Computed values

formula & space group & functional & result \\
\hline
AgAsF6 & R-3 & r²SCAN & net spin moment 0.00 μB per atom \\
HfAuGa & P-6m2 & GGA-PBE & calculated density 13.31 g/cm³; ΔE vs. competing phases -5 meV per atom; crystal binding energy relative to isolated atoms 4.54 eV atom⁻¹; density of states at the Fermi level 0.31 per eV per atom \\
Pd$_{2}$PbSn$_{3}$ & R3m, no. 160 & GGA-PBEsol & volume 23.0 Å³ per atom \\
Gd$_{10}$Mg$_{4}$Zn$_{5}$ & I4/m, no. 87 & r²SCAN & calculated density 6.78 g/cm³; ΔE vs. competing phases 72 meV per atom; crystal binding energy relative to isolated atoms 3.02 eV atom⁻¹; density of states at the Fermi level 0.73 per eV per atom \\